DFT results

Calculations on Zr3N2O3 [Cmc21] (-2.25% biaxial strain in the (001) plane) with r2SCAN meta-GGA yield a harmonic mean of the directional hole effective masses of 1.628 mₑ and an average of the two in-plane principal stresses (tension taken as positive) of -8.905 GPa.
Calculations on rhombohedral ordered BiSbS₁.₅Se₁.₅ [#160] (+1.5% uniaxial strain along [1-100], other dimensions held) with revPBE+D3 (remark: doubtful) yield a harmonic mean of the directional hole effective masses of 0.271 mₑ.
With DFT (PBE), we obtain for hexagonal Cl₅Mg₄P [#189] (remark: doubtful) a harmonic mean of the directional hole effective masses of 3.447 mₑ.
Calculations on a 2D slab of GeSe (+1.6% biaxial strain in its plane) with DFT-LDA yield a harmonic mean of the directional hole effective masses of 0.150 mₑ, a strain energy of 4.324 meV atom⁻¹ and an average in-plane stress σ2D (+ tensile, − compressive) of 1.121 N/m.
Calculations on monoclinic Cd₅PbS₂Se₄ [#8] (-1.5% uniaxial strain along [010]) with DFT (PBEsol) (remark: doubtful) yield a harmonic mean of the directional hole effective masses of 0.872 mₑ.
Calculations on monoclinic B₇N₈Sc [#8] (+3% uniaxial strain along [010]) with PBE+D3(BJ) (remark: doubtful) yield a harmonic mean of the directional hole effective masses of 2.005 mₑ.
Calculations on a sheet of SnS (-0.75% biaxial strain in its plane) with r2SCAN meta-GGA (remark: doubtful: it relaxed to a cell whose proportions differ from the given one's by over 8%) yield a harmonic mean of the directional hole effective masses of 0.879 mₑ, a strain energy of 0.694 meV atom⁻¹ and an average in-plane stress σ2D (+ tensile, − compressive) of -0.334 N/m.
With rVV10, we obtain for hexagonal ordered W₀.₅Mo₀.₅Te₂ [#187] (remark: doubtful) a harmonic mean of the directional hole effective masses of 1.380 mₑ.
With DFT (PBEsol), we obtain for a 2D slab of Br₂Hf (remark: doubtful) a harmonic mean of the directional hole effective masses of 0.846 mₑ.
Calculations on hexagonal ordered LuGa₀.₅Al₀.₅O₃ [#187] with revTPSS yield a harmonic mean of the directional hole effective masses of 1.136 mₑ.
Calculations on orthorhombic ordered Sn₀.₅Ge₀.₅N [#46] (-3% biaxial strain in the (010) plane) with DFT (PBEsol) yield a harmonic mean of the directional hole effective masses of 0.574 mₑ.
With GFN1-xTB (tight binding), we obtain for monoclinic C₈HfSi₇ [#6] (remark: doubtful) a harmonic mean of the directional hole effective masses of 4.394 mₑ.
With r2SCAN meta-GGA, we obtain for B1 MgO (+1% uniaxial strain along [111]) a harmonic mean of the directional hole effective masses of 0.910 mₑ.
With TPSS, we obtain for monoclinic ordered In₀.₅Al₁.₅O₃ [#8] a harmonic mean of the directional hole effective masses of 2.946 mₑ.
With DFT (PBE), we obtain for tetragonal ordered Sc₀.₂₅Ga₀.₅Al₀.₂₅N [#111] (+1% biaxial strain in the (001) plane, other dimensions held) a harmonic mean of the directional hole effective masses of 1.691 mₑ.
With DFT (PBE), we obtain for alpha-N₄Si₃ (+0.8% uniaxial strain along [11-20]) (remark: doubtful) a harmonic mean of the directional hole effective masses of 1.411 mₑ.
With PBE+D3, we obtain for rhombohedral AlInO₃ [#161] a harmonic mean of the directional hole effective masses of 2.694 mₑ.
Calculations on rhombohedral ordered Zn₀.₅Cd₀.₅Ga₀.₅Al₁.₅O₄ [#160] (+1.5% biaxial strain in the (0001) plane, other dimensions held) with DFT (PBEsol) yield a harmonic mean of the directional hole effective masses of 1.600 mₑ, a strain energy of 6.023 meV atom⁻¹ and an average of the two in-plane principal stresses (tension taken as positive) of 6.113 GPa.
Calculations on tetragonal ordered Cd₀.₅Zn₀.₅SnO₂ [#107] (on the lattice of MgSn2ZnO4) with PBE+D3 (remark: doubtful) yield a harmonic mean of the directional hole effective masses of 1.140 mₑ.
With DFT (PBE), we obtain for orthorhombic CsFeS₂ [#71] (+1% uniaxial strain along [010]) (remark: doubtful: it relaxed to a cell whose proportions differ from the given one's by over 8%) a harmonic mean of the directional hole effective masses of 1.861 mₑ, a highest spin moment of any atom of 2.692 Bohr magnetons, a strain energy of 0.276 meV atom⁻¹ and a uniaxial stress (tension positive) of 0.291 GPa.
With PBE+D3(BJ), we obtain for rhombohedral ordered AlTe₀.₅Se₀.₅ [#160] a harmonic mean of the directional hole effective masses of 0.342 mₑ, a G_VRH of 17.77 GPa, a VRH-averaged elastic modulus E of 44.01 GPa, a C11 of 81.38 GPa and a C12 of 20.82 GPa.
With DFT (PBE), we obtain for monoclinic ordered Sn₀.₅Ge₀.₅Se₀.₂₅Te₀.₇₅ [#8] (-1.6% uniaxial strain along [001]) (remark: doubtful) a harmonic mean of the directional hole effective masses of 0.140 mₑ.
With DFT (PBE), we obtain for trigonal AuCl₂Li [#156] (remark: doubtful) a harmonic mean of the directional hole effective masses of 3.390 mₑ.
Calculations on monoclinic ordered Hf₀.₅Zr₀.₅Sn₀.₅Ge₀.₅O₄ [#6] (-1.5% uniaxial strain along [001]) with GLLB-SC yield a harmonic mean of the directional hole effective masses of 1.969 mₑ.